Computed values

When AlP (aluminum phosphide) (space group P-6m2) is calculated with PET-OMat-S (machine-learned potential), the volume per atom is 16.8 Å³ per atom.